Computed values

Q: What does transition-state theory on r2SCAN+rVV10 with PBEsol's prefactor give for a single Co adatom on the Ru(0001) surface alloy with 25 at.% Zn in the outermost layer (remark: not checked against measurements; the slab's magnetism may be an artefact; the added element's arrangement is assumed)?
A: The k_hop per path along the easiest direction (T = 25 °C) is 9200 s⁻¹, the k_hop per path along the easiest direction (T = 100 °C) is 490000 s⁻¹, the k_hop per path along the easiest direction (T = 250 °C) is 4.6e+07 s⁻¹ and the k_hop per path along the easiest direction (T = 400 °C) is 5.8e+08 s⁻¹.

Q: What does transition-state theory with Eckart tunneling on PW6B95-D3(BJ)//ωB97X-D3(BJ) give for the gas-phase ligand exchange PtH(CH3)2Cp + SiH4 → PtH2(CH3)Cp + SiH3CH3 (remark: not checked against measurements)?
A: The log10 of the bimolecular rate constant in cm³/(molecule·s) at 100 °C (high-pressure limit) is -41.1, the log10 of the bimolecular rate constant in cm³/(molecule·s) at 200 °C (high-pressure limit) is -35.4, the log10 of the bimolecular rate constant in cm³/(molecule·s) at 300 °C (high-pressure limit) is -31.7 and the log10 of the bimolecular rate constant in cm³/(molecule·s) at 400 °C (high-pressure limit) is -29.1.

Q: What does r2SCAN give for grain boundary diffusion of Ag in bcc Mo along the Σ3(112)[1-10] symmetric tilt boundary (remark: this method missed its lab check)?
A: The segregation energy relative to the most stable site in bulk Mo (negative = favourable) is -0.39 eV.

Q: What does LAK on r2SCAN geometries give for a Ga atom (bonded to 4 O at 1.83 to 1.88 Å) (the lower in coupling of 2 such) in amorphous In-Ga-O with In:Ga = 1:1 (no defects, quench #6) (remark: such values missed their lab check; a learned potential made the glass)?
A: The ⁷¹Ga quadrupole coupling C_Q (eQV_zz/h) is 21.9 MHz.

Task: estimate the r2SCAN+rVV10 result for a C atom (in C16H41N4Ta; bonded to N and 3 C) of reacted Ta(NtBu)(NEt2)3 (turned into C16H41N4Ta (with H2 from the slab, on O)) on amorphous Al2O3 with 7.2 OH groups/nm² (adsorbed at an areal density of 0.45/nm²) (remark: one small patch, and a learned potential made the glass; the surface is metastable, as it has a lower form; other products may be lower).
Answer: C-N bond distance 1.44 angstrom, smallest bond length d(C–C) 1.53 angstrom, largest bond length d(C–C) 1.54 angstrom and vertical position with respect to the top non-H surface atom prior to adsorption 4.2 angstrom

Task: estimate the HSE06-D3(BJ)//r2SCAN+rVV10 result for the reaction In(tfac)* + F* + Htfac(g) → In(tfac)2* + HF(g) (tfac = trifluoroacetylacetonate) at a top In atom (originally bonded to 3 O and 3 F) on fluorinated (111) surface of cubic bixbyite In2O3, 3.4 F atoms/nm² (lateral cell area of 1.78 nm²) (remark: not checked against measurements; a state may be metastable).
Answer: reaction energy of ligand uptake 0.28 eV

Q: What does transition-state theory on HSE06-D3(BJ)//r2SCAN+rVV10 give for the reaction O-WCl4* + Si2H6 → O-WHCl3* + SiH2(SiH3)Cl (ligand swap with a co-reactant; following O-H* + WCl5 → O-WCl4* + HCl; the grafted W is bonded to one O and one OH of the surface) on SiO2(101) surface (α-cristobalite) bearing 4.9 OH/nm² as single silanols (1.63 nm² slab cell) (remark: not checked against measurements; the reference surface relaxed to a lower form)?
A: The common logarithm of the rate constant in s⁻¹ for the adsorbed reactant to cross the barrier at 300 °C is 5.6 and the common logarithm of the rate constant in s⁻¹ for the adsorbed reactant to cross the barrier at 400 °C is 6.7.

Task: estimate the HSE06 result for substitutional Ti on the Ga site next to substitutional Li on the Ga site (Ti_{Ga}–Li_{Ga}) in β-Ga2O3 [C2/m] (charge +2, spin 3/2, on the Ga site with 4 O at a mean 1.84 Å and the Ga site with 6 O at a mean 2.00 Å, about Cs symmetry, nucleus: O with 3 Ga at 1.86 to 1.99 Å, 4.9 Å from the atom with the most spin, mean of 2 alike) (remark: the ground state is unsure).
Answer: smallest-magnitude principal value of the ¹⁷O hyperfine tensor -4.37 MHz, intermediate-magnitude principal value of the ¹⁷O hyperfine tensor -4.45 MHz, oxygen-17 hyperfine interaction tensor eigenvalue farthest from zero -29.9 MHz and core contribution to the ¹⁷O Fermi contact term 7.15 MHz